{"formula": "Ir", "sg": "Fm3̄m, No. 225", "case": "pure shear stress on the (110) plane in the [11̄0] direction", "xc": "r²SCAN", "remark": "past the first instability in r2SCAN", "length of the most stretched Ir–Ir bond at 31.5% shear strain [angstrom]": 3.011}